Calculated properties

Compound, Case, Method, Remark, Result
unsupported 5-cation-layer (111) slab cleaved from ferroelectric o-ZrO2 (Pca21), "polarization along c, fluorine substituted for oxygen 2:1 on both surfaces, 2 O replaced per surface per 46 Å² cell", one-shot HSE06 on r2SCAN+rVV10 orbitals and geometries, not checked against measurements; it may have no barrier to the lower form; only metastable; the k-mesh can miss a band edge, ionisation energy (polarization's positive face) 8.59 eV; ionisation energy (polarization's negative face) 9.90 eV; electron affinity (polarization's positive face) 3.64 eV; electron affinity (polarization's negative face) 4.94 eV; calculated band gap (counting any surface states) 4.96 eV
"freestanding HfO2 membrane with (011) faces and 8 cation layers, derived from the monoclinic P21/c polymorph", "surface cell: 2 × 1, adsorbates: none", r2SCAN+rVV10, not checked against measurements; the k-mesh can miss a band edge, ionisation energy (mean of both faces) 6.35 eV; electron affinity (mean of both faces) 1.85 eV; calculated band gap (counting any surface states) 4.50 eV